Calculated properties

orthorhombic V2MoO8 (space group Cmm2) by TASK => mean electron mass 1.04 electron masses
orthorhombic InAlPAs (space group Pmm2) by PBEsol => mean electron mass 0.10 electron masses
tetragonal Tl2CdPbS4 (space group I-42m) by PBEsol => mean electron mass 0.41 electron masses
orthorhombic CH4N2O (space group Pnma) by HSE06+D3 => mean electron mass 1.09 electron masses
C4Cl3CoO4Ge (space group R3), at 1.5 GPa by r2SCAN+rVV10 => mean electron mass 1.93 electron masses
hexagonal CaGaAsO (space group P6_3mc), sheared by +2.25% between the [0001] and [1-100] axes by LDA => mean electron mass 0.12 electron masses
triclinic SrAgAuSiTe3Se (space group P1) by WC => mean electron mass 0.48 electron masses
monoclinic Pb3Hg2ZnTe6 (space group Cm) by r²SCAN => mean electron mass 0.40 electron masses
trigonal Sb4TeSe3Cl4 (space group P3m1), -0.8% (0001) biaxial strain by HSE06+D3 => mean electron mass 0.25 electron masses
orthorhombic KO (space group Cmce), +0.75% uniaxial deformation along [100] by mBJ => mean electron mass 1.30 electron masses
fcc Kr by rSCAN => mean electron mass 0.47 electron masses [measured: electron mass = 0.5 m_e (solid, from Wannier series of methyl iodide impurity, impurity absorption spectra)]
InAlAs2 (space group P3m1) by WC => mean electron mass 0.04 electron masses
trigonal Ba3SrPb2O6 (space group P-3m1) by PBEsol => mean electron mass 0.53 electron masses
triclinic C16H22N2O4S (space group P1) by rVV10 => mean electron mass 2.13 electron masses
monoclinic HgBi2O4 (space group C2/m) by PBEsol+D3(BJ) (remark: doubtful) => mean electron mass 0.65 electron masses
monoclinic RbNa2Tl3I6 (space group C2/m) by PBEsol => mean electron mass 0.36 electron masses
rhombohedral AlGa3O6 (space group R3) by r²SCAN => mean electron mass 0.29 electron masses
Rb2InBiCl6 (space group R3), on the lattice of K2InBiCl6 by mBJ => mean electron mass 0.61 electron masses
monoclinic Mg4SnTe4Se (space group Cm) by PBEsol (remark: doubtful) => mean electron mass 0.80 electron masses
Te2O2SeS (space group Pm) by LDA => mean electron mass 0.27 electron masses
C26H8F4N4S2 (space group P21/c) by r²SCAN (remark: doubtful) => mean electron mass 2.21 electron masses
tetragonal NaIn3As2S2 (space group P-4m2) by r²SCAN => mean electron mass 0.10 electron masses
rhombohedral In2Ga3N5 (space group R3m) by PBEsol (remark: doubtful: the gap is so narrow that the bands may be inverted) => mean electron mass 0.05 electron masses
Ga4AlP2As3 (space group Imm2), +2.4% biaxial strain in the (010) plane by vdW-DF3-opt1 => mean electron mass 0.05 electron masses